Within ωB97M-V//ωB97X-D3(BJ), the gas-phase dissociation Y(NMe2)3⁺ → Y(NMe2)2 + NMe2⁺ (rearranged) (remark: not checked against measurements) is found to have a ΔE$_{diss}$(0 K) of 2.47 eV.
the gas-phase dissociation LaPhCl2⁺ (rearranged) → LaCl2 + Ph⁺ was studied in ωB97M-V//ωB97X-D3(BJ) (remark: not checked against measurements), where its ΔE$_{diss}$(0 K) equals 4.08 eV.
Within ωB97M-V//ωB97X-D3(BJ), the gas-phase dissociation As(NH2)(NHtBu)2⁺ → As(NHtBu)2 + NH2⁺ (remark: not checked against measurements) is found to have a ΔE$_{diss}$(0 K) of 6.70 eV.
the gas-phase dissociation S(OEt)2⁻ → S(OEt)⁻ + OEt was studied in ωB97M-V//ωB97X-D3(BJ) (remark: not checked against measurements; a structure keeps a stray imaginary mode), where its ΔE$_{diss}$(0 K) equals 1.06 eV.
the splitting of Mn(CF3)(CO)5⁺ in vacuum into neutral Mn(CO)5 and the CF3 cation was studied in ωB97M-V//ωB97X-D3(BJ) (remark: not checked against measurements; far from the other functionals; the double hybrid and the other functionals disagree), where its ΔE$_{diss}$(0 K) equals 3.10 eV.
the gas-phase dissociation Ti(vinyl)(NMe2)3⁻ → Ti(NMe2)3 + C2H3⁻ was studied in ωB97M-V//ωB97X-D3(BJ) (remark: not checked against measurements), where its ΔE$_{diss}$(0 K) equals 3.01 eV.
Within ωB97M-V//ωB97X-D3(BJ), the gas-phase dissociation Co(CO)(NO)(py)⁻ → Co(NO)(py)⁻ (rearranged) + CO (py: pyridine) (remark: not checked against measurements; spin-contaminated) is found to have a ΔE$_{diss}$(0 K) of 1.35 eV.
the gas-phase dissociation SiCpH2⁻ → SiH2 + Cp⁻ was studied in ωB97M-V//ωB97X-D3(BJ) (remark: not checked against measurements), where its ΔE$_{diss}$(0 K) equals 1.79 eV.
the gas-phase dissociation MgPhCl⁺ (rearranged) → MgCl + Ph⁺ was studied in ωB97M-V//ωB97X-D3(BJ) (remark: not checked against measurements), where its ΔE$_{diss}$(0 K) equals 2.95 eV.
the gas-phase dissociation SbMe2(NiPr2)⁺ → SbMe(NiPr2) + CH3⁺ was studied in ωB97M-V//ωB97X-D3(BJ) (remark: not checked against measurements; the ion is at best metastable), where its ΔE$_{diss}$(0 K) equals 5.21 eV.
the gas-phase dissociation MnCp(CO)2(CNMe)⁻ → Mn(CO)2(CNMe) + Cp⁻ (CNMe: methyl isocyanide) was studied in ωB97M-V//ωB97X-D3(BJ) (remark: not checked against measurements; the double hybrid and the other functionals disagree; the ion is at best metastable; a dipole-bound anion wouldn't show in this basis), where its ΔE$_{diss}$(0 K) equals 2.37 eV.
Within ωB97M-V//ωB97X-D3(BJ), the separation of the isolated, weakly bound cluster anion ZrF$_4$(AsH$_3$)⁻ into ZrF$_3$(AsH$_3$) and F⁻ (remark: not checked against measurements) is found to have a ΔE$_{diss}$(0 K) of 3.85 eV.
Within ωB97M-V//ωB97X-D3(BJ), the gas-phase dissociation PtCl2(tmeda)⁻ (in loosely held pieces) → PtCl(tmeda) + Cl⁻ (tmeda: tetramethylethylenediamine) (remark: not checked against measurements) is found to have a ΔE$_{diss}$(0 K) of 1.05 eV.
Within ωB97M-V//ωB97X-D3(BJ), the unimolecular decomposition SbH$_2$(NiPr$_2$)⁻ → H + SbH(NiPr$_2$)⁻ in vacuum (remark: not checked against measurements; the ion is at best metastable) is found to have a ΔE$_{diss}$(0 K) of 1.21 eV.
the gas-phase dissociation TaCl(NMe2)⁺ → TaCl + NMe2⁺ (rearranged) was studied in ωB97M-V//ωB97X-D3(BJ) (remark: not checked against measurements; a ground state's spin is unsure), where its ΔE$_{diss}$(0 K) equals 3.21 eV.
Within ωB97M-V//ωB97X-D3(BJ), the gas-phase dissociation Nb(NMe2)⁺ → Nb + NMe2⁺ (rearranged) (remark: not checked against measurements) is found to have a ΔE$_{diss}$(0 K) of 3.15 eV.
the gas-phase dissociation YCp2(SiH3)⁺ (rearranged) → YCp(SiH3)⁺ + Cp was studied in ωB97M-V//ωB97X-D3(BJ) (remark: not checked against measurements), where its ΔE$_{diss}$(0 K) equals 3.25 eV.
Within ωB97M-V//ωB97X-D3(BJ), the gas-phase dissociation CoCp(NMe3)⁻ (in loosely held pieces) → Co(NMe3)⁻ (as loosely held pieces) + Cp (remark: not checked against measurements; the ion is at best metastable; a dipole-bound anion wouldn't show in this basis) is found to have a ΔE$_{diss}$(0 K) of 2.70 eV.
the gas-phase dissociation Pt(OH)(Me-amd)⁺ → Pt(Me-amd) + OH⁺ (Me-amd: N,N'-dimethylacetamidinato) was studied in ωB97M-V//ωB97X-D3(BJ) (remark: not checked against measurements), where its ΔE$_{diss}$(0 K) equals 9.64 eV.
the gas-phase dissociation Ni(OH)(dmap)⁻ → Ni(OH)⁻ + dmap (dmap: 1-dimethylamino-2-propoxo) was studied in ωB97M-V//ωB97X-D3(BJ) (remark: not checked against measurements; a ground state's spin is unsure), where its ΔE$_{diss}$(0 K) equals 4.05 eV.
Within ωB97M-V//ωB97X-D3(BJ), the gas-phase dissociation BCl2(iPr-amd)⁺ → BCl2⁺ + iPr-amd (iPr-amd: N,N'-diisopropylacetamidinato) (remark: not checked against measurements) is found to have a ΔE$_{diss}$(0 K) of 4.64 eV.
the gas-phase dissociation MgCp(NEt2)⁺ → Mg(NEt2)⁺ (rearranged) + Cp was studied in ωB97M-V//ωB97X-D3(BJ) (remark: not checked against measurements), where its ΔE$_{diss}$(0 K) equals 3.41 eV.
Within ωB97M-V//ωB97X-D3(BJ), the gas-phase dissociation SbH2(NHtBu)⁺ → SbH(NHtBu) + H⁺ (remark: not checked against measurements; the ion is at best metastable) is found to have a ΔE$_{diss}$(0 K) of 8.29 eV.
loss of CO from gas-phase Cr(CO)$_4$(PH$_3$)⁺ to form Cr(CO)$_3$(PH$_3$)⁺ was studied in ωB97M-V//ωB97X-D3(BJ) (remark: not checked against measurements; far from the other functionals; the double hybrid and the other functionals disagree; a ground state's spin is unsure), where its ΔE$_{diss}$(0 K) equals 0.47 eV.